First-principles data

compound  space group  case  functional  vacuum work function [eV]
Ti2Au2C  R-3m  (10-11) surface plane, slab thickness = 10.5 Å  DFT-r2SCAN  3.78